{"compound": "(110)-oriented GaAs with 1.5 × 10¹⁴ chlorine atoms/cm² added to its bare surface", "system": "recoil ejection of AsCl from the surface, one run with AsCl recoiling as a unit at an initial 6.19 eV along the outward normal, bound to the surface by 3 As–Ga bonds, its As starting 1.99 Å below the uppermost atom, 1.35 nm² supercell at 0 K", "method": "r²SCAN molecular dynamics", "force pulling the AsCl fragment back toward the surface at 16.25 fs [eV/Å]": 2.12, "force pulling the AsCl fragment back toward the surface at 33.61 fs [eV/Å]": 2.60, "force pulling the AsCl fragment back toward the surface at 52.86 fs [eV/Å]": 2.28, "force pulling the AsCl fragment back toward the surface at 76.21 fs [eV/Å]": 1.97, "force pulling the AsCl fragment back toward the surface at 107.47 fs [eV/Å]": 1.44, "force pulling the AsCl fragment back toward the surface at 147.66 fs [eV/Å]": 0.67}